Computed values

When the (101) facet of SrAg9Zn2 (I4_1/amd) is calculated with PBEsol, the γ_surf is 1.00 J/m2.
When the (010) facet of Ag2S (Cmcm) is calculated with r²SCAN+rVV10, the γ_surf is 0.50 J/m2.
When the (100) facet of CaLa4N4 (I4/m) is calculated with r²SCAN, the γ_surf is 0.72 J/m2.
When the (001) facet of Mg8Hg3SnS12 (P1) is calculated with r²SCAN, the γ_surf is 0.31 J/m2.
When the (10-1) surface of Sr2CdWO6 (P21/c) is calculated with r²SCAN+rVV10 (remark: perhaps lowered by a distortion), the γ_surf is 1.23 J/m2.
When the (10-1) facet of La6As5Se (C2/m) is calculated with PBEsol, the γ_surf is 0.66 J/m2.
When the (10-14) facet of MnAl5 (R-3c) is calculated with r²SCAN, the γ_surf is 1.13 J/m2.
We ran r²SCAN on the (123) facet of In16SnGe7Te32 (I-4) (remark: perhaps lowered by a distortion) and found that its γ_surf is 0.21 J/m2.
We ran r²SCAN on the (331) surface of W24Mo7Sb (Fm-3m) and found that its γ_surf is 3.34 J/m2.
We ran r²SCAN on the (20-1) facet of Sc5SbTe5 (C2/m) and found that its γ_surf is 0.45 J/m2.
We ran r²SCAN on the (11-23) facet of Sr3Co2O6 (R-3c) and found that its γ_surf is 0.95 J/m2.
We ran r²SCAN+rVV10 on the (001) surface of TlBrCl (Fmm2) and found that its γ_surf is 0.17 J/m2.
When the (010) facet of Ag16CuZn7Sn8Te8S24 (Cm) is calculated with r²SCAN+rVV10, the γ_surf is 0.56 J/m2.
We ran r²SCAN+rVV10 on the (0001) facet of GeSb4S7 (P-3m1) and found that its γ_surf is 0.15 J/m2.
When the (130) facet of Hf4AlC2 (Cmcm) is calculated with r²SCAN, the γ_surf is 1.95 J/m2.
When the (110) surface of SrMnO3 (Pm-3m) is calculated with r²SCAN, the γ_surf is 1.36 J/m2.